Crystal & Space group & Case & Functional & Remark & Result & measured \\
\hline
hexagonal AsCaPd & No. 187 & - & GW (G0W0 from PBEsol) & - & calculated bandgap 0.00 eV & - \\
monoclinic HfPbRb2Se4 & No. 10 & - & SCAN+rVV10 & doubtful & electron effective mass 0.56 m_0 & - \\
trigonal O6P2Pb & No. 162 & at a pressure of 7.5 GPa & DFT-PBEsol & - & lowest optical phonon frequency at Γ (imaginary shown as negative) 108.0 cm^-1; ⟨ε∞⟩ 4.064; n∞ (orientational average) 2.016; Δn (ne − no) 0.091 & O6P2Pb (amorphous) at ambient pressure: refractive index = 1.772 (at 546.06 nm, melt-quenched glass) \\
ZrTiIr6 & Fm-3m & -0.8% uniaxial strain along [001] & DFT (r2SCAN) & - & mean atomic volume 14.9 Å³/atom & - \\
rhombohedral Ca2CdCo3 & No. 166 & - & HSEsol & doubtful & mean atomic volume 18.9 Å³/atom & - \\
PdNiSn & P4/nmm & - & DFT-PBEsol & without LO-TO splitting & ω_max(Γ) 242 cm^-1 & - \\
tetragonal Au2Cu2La & No. 139 & - & hybrid DFT (HSE06) & - & mean atomic volume 20.2 Å³/atom & - \\
orthorhombic OSiSn3 & No. 63 & - & DFT (LDA) & - & mean density of states in a window of roughly ±0.2 eV centred on EF 0.358 states/eV per atom & - \\
rhombohedral BaCdClP & No. 160 & - & PET-MAD-S 1.6 (machine-learned potential) & - & C11 69.06 GPa; C12 19.07 GPa; C13 10.79 GPa; C33 24.76 GPa; C44 1.38 GPa & - \\
Ba2SbGeAs & P21/m & on the lattice of Ba2SbSnAs & hybrid DFT (HSE06) & - & calculated bandgap 0.00 eV & - \\
cubic SnTi3 & No. 221 & shear strain of +2.25% between the [110] and [001] directions & DFT (r2SCAN) & - & calculated bandgap 0.00 eV & - \\
C16H4F6P2Se2 & P-1 & at 6 GPa & HSE06+D3 & - & first-shell C bond distance (max.) 1.447 Å; dilatation ΔV/V -21.05 % & - \\
orthorhombic CrNi3 & No. 47 & ε_biax = +1% in the (001) plane & DFT (r2SCAN) & - & total magnetic moment per atom 0.90 Bohr magnetons per atom & - \\
orthorhombic CoFe5 & No. 38 & +0.8% uniaxial deformation along [100] & DFT (r2SCAN) & - & mean density of states in a window of roughly ±0.2 eV centred on EF 0.978 states/eV per atom; spin polarization near the Fermi level -75.01 %; maximum site-projected spin moment 2.609 μ_B & - \\
tetragonal LaLi2S4Y & No. 119 & - & DFT-PBEsol & without LO-TO splitting & ω_max(Γ) 297 cm^-1 & - \\
Y2Sc6SbAs7 & Imm2 & - & DFT (r2SCAN) & - & mean atomic volume 22.3 Å³/atom & - \\
monoclinic CrPd2 & No. 11 & ε_biax = -2.4% in the (001) plane & DFT (r2SCAN) & - & total magnetic moment per atom 0.00 Bohr magnetons per atom & - \\
rhombohedral Cu2S3 & No. 166 & - & DFT (r2SCAN) & - & calculated bandgap 0.00 eV & - \\
tetragonal Hf3Ir2Nb3Ru4 & No. 123 & - & SevenNet-l3i5 (machine-learned potential) & without LO-TO splitting & ω_max(Γ) 152 cm^-1 & - \\
triclinic C10H10O4Se2 & No. 2 & - & rVV10 & - & enthalpy of formation -0.36 eV per atom & - \\
triclinic C30H12S4 & No. 2 & - & mBEEF & doubtful: it includes the strain energy of another functional's geometry & enthalpy of formation 0.03 eV per atom & - \\
Sn2PN3 & P21 & - & DFT (LDA) & - & enthalpy of formation 0.15 eV per atom & - \\
stillwellite-type lead borophosphate & - & (10-10) plane strained biaxially by +2.4%, remaining dimensions unchanged & DFT-PBEsol & - & optical transition energy (median) 8.711 eV; energy relative to the unstrained structure 8.963 meV atom⁻¹; mean in-plane normal stress in the tension-positive convention 5.060 GPa & - \\
orthorhombic Cl6NS2Sb & No. 71 & at a pressure of 4 GPa & HSE06+D3 & - & calculated Eg (direct) 2.411 eV & - \\
monoclinic Bi3O9RuTi2 & No. 12 & - & DFT-PBEsol & - & enthalpy of formation -1.73 eV per atom & - \\
rhombohedral Cl6RaSn & No. 148 & - & TASK & doubtful & hole effective mass (harmonic mean over directions) 4.091 m_0 & - \\
BaPtZn3 & Pm-3m & - & SG4 & - & mean atomic volume 23.0 Å³/atom & - \\
cubic Co4FeHf & No. 216 & - & SCAN+rVV10 & - & total magnetic moment per atom 1.42 Bohr magnetons per atom & - \\
hexagonal Kr (krypton) & No. 194 & +1% uniaxial deformation along [1-100] & SevenNet-0+D3(BJ) (machine-learned potential) & - & mean atomic volume 52.1 Å³/atom & - \\
rhombohedral F6RhSn & No. 148 & - & DFT (r2SCAN) & - & enthalpy of formation -2.14 eV per atom & - \\
trigonal Ag2GaMg6 & No. 164 & - & PET-MAD-S 1.6 (machine-learned potential) & - & mean atomic volume 19.4 Å³/atom & - \\
monoclinic AgCo4Ni3 & No. 8 & - & DFT-PBEsol & - & average nearest-neighbor distance at the 12-coordinate Ni site 2.522 Å & - \\